DFT results

According to rSCAN, HfSc₂Cu in #123 has a DOS within ~0.4 eV of E_F of 1.083 states/eV per atom. According to HSE12s, ordered SrCuAl₀.₅Ga₀.₅N in #99 (1/1 SL) has a DOS within ~0.4 eV of E_F of 0.229 states/eV per atom.